First-principles data

According to r2SCAN, monoclinic Mg₃Y₂Co₂ in #12 (remark: doubtful: it includes the strain energy of another functional's geometry) has a formation energy of -0.04 eV per atom.
According to r2SCAN+rVV10, rhombohedral Rh₂Cu₂Zn in #166 has a formation energy of 0.00 eV per atom.
At the PBEsol level, cubic Cs₂NaRhF₆ in #225 shows a formation energy of -2.36 eV per atom.
According to r2SCAN+D3(BJ), Sn3SSe3Te2 in P3m1 (P3m1 order with 0% unlike pairs) has a formation energy of -0.32 eV per atom.